Pb2Tl2Na3F9 in C2/m
functional: DFT-r2SCAN
cell volume per atom: 17.0 Å³/atom

Bi2IBr in C2/m
functional: HSEsol
cell volume per atom: 36.9 Å³/atom

LaNI in C2/m
functional: r²SCAN+rVV10
cell volume per atom: 27.6 Å³/atom

RhH in Fm-3m
functional: DFT-PBE
cell volume per atom: 8.3 Å³/atom